Computed values

Formula  Case  Functional  Remark  ¹⁷O quadrupole coupling constant (C_Q) [MHz]  Asymmetry parameter η of the electric field gradient tensor
a-InGaZnO4  O atom (neighbours Ga at 1.84 Å (which has 4 O), Ga at 1.88 Å (4 O), In at 2.29 Å (6 O), Zn at 2.39 Å (5 O); 3.27 Å from the defect) at interstitial H (charge -1; as H on metal; nearest metals Ga at 1.5 Å, Zn at 2.3 Å, Ga at 2.5 Å, Ga at 2.9 Å and Zn at 3.0 Å)  DFT-r2SCAN  such values missed their lab check; a learned potential made the glass; the structure isn't a minimum in HSE06; usually not the lowest form at this charge; the sign means little, as η is near 1  -3.56  0.89